## WIrBe2 [Fm-3m]
SCAN results
crystallographic density D_x: 14.59 g/cm³
DOS at the Fermi level: 0.58 per eV per atom

## Si3O6I [C2/m]
r2SCAN results
crystallographic density D_x: 2.56 g/cm³
energy above the lowest-energy combination of other phases: 42 meV per atom
cohesive energy per atom: 5.91 eV atom⁻¹

## rhombohedral barium cerium oxide
r2SCAN results
crystallographic density D_x: 6.30 g/cm³
energy above the lowest-energy combination of other phases: -36 meV per atom
cohesive energy per atom: 6.33 eV atom⁻¹
experiment: BaCeO3 (perovskite type, Pnma): density 6.355 g/cm³ (X-ray cell volume)

## cubic Th2Ca2C3 [I213, No. 199]
r2SCAN results
crystallographic density D_x: 7.17 g/cm³
cohesive energy per atom: 5.63 eV atom⁻¹

## tetragonal Y5GeTe4 [I4/m, No. 87]
r²SCAN+rVV10 results
crystallographic density D_x: 6.03 g/cm³
energy above the lowest-energy combination of other phases: 13 meV per atom
cohesive energy per atom: 5.12 eV atom⁻¹
DOS at the Fermi level: 0.46 per eV per atom

## FrH [Pm-3m]
r2SCAN results
crystallographic density D_x: 6.09 g/cm³

## ZnPt3O6 [Cmmm]
r2SCAN results
crystallographic density D_x: 11.06 g/cm³
energy above the lowest-energy combination of other phases: -33 meV per atom
cohesive energy per atom: 4.41 eV atom⁻¹

## tetragonal BeSi3As2 [I-4m2, No. 119]
r2SCAN results
crystallographic density D_x: 3.47 g/cm³
energy above the lowest-energy combination of other phases: 15 meV per atom
cohesive energy per atom: 4.10 eV atom⁻¹

## ReAlSi [Fdd2]
r2SCAN results
crystallographic density D_x: 9.95 g/cm³
energy above the lowest-energy combination of other phases: 91 meV per atom
cohesive energy per atom: 5.70 eV atom⁻¹

## Mg10N [C2/m]
r2SCAN results
crystallographic density D_x: 1.90 g/cm³
energy above the lowest-energy combination of other phases: 86 meV per atom
cohesive energy per atom: 2.11 eV atom⁻¹
DOS at the Fermi level: 0.32 per eV per atom

## cubic ordered Mg0.25Zn0.75 [Pm-3m, No. 221]
r2SCAN results
crystallographic density D_x: 5.84 g/cm³
energy above the lowest-energy combination of other phases: 96 meV per atom
cohesive energy per atom: 1.56 eV atom⁻¹
DOS at the Fermi level: 0.29 per eV per atom

## orthorhombic OsTaAs [Pnma, No. 62]
r²SCAN+rVV10 results
crystallographic density D_x: 16.14 g/cm³
energy above the lowest-energy combination of other phases: 249 meV per atom
cohesive energy per atom: 6.79 eV atom⁻¹
DOS at the Fermi level: 0.24 per eV per atom